MnIr3Ga4 (Im-3m) | DFT-PBEsol (remark: not the ground state) | density of states within about 0.2 eV of the Fermi level: 0.528 states/eV per atom | spin polarisation near the Fermi level: -64.21 % | largest spin moment on one atom: 1.260 μB
Sc₂Mn₃Ga (R3̄m), under 5 GPa | DFT (LDA) | density of states within about 0.2 eV of the Fermi level: 0.853 states/eV per atom